With rev-vdW-DF2, we obtain for the reaction Rh(hfac)(CO)2* + O* → Rh(hfac)(CO)* + CO2* on Rh(211) (hfac: hexafluoroacetylacetonate) (remark: the saddle is only one stage's, and another may be higher; DFT didn't follow the whole path) a length of the breaking Rh-C bond in the transition state of 1.98 Å, a r(C···O) of the newly forming bond in the transition structure of 1.77 Å, a TS imaginary mode frequency with a frozen slab (absolute value) of 439 1/cm, a q_ads(TS), net Bader charge of -1.62 e and a ZPE difference between transition state and initial state of -0.04 eV.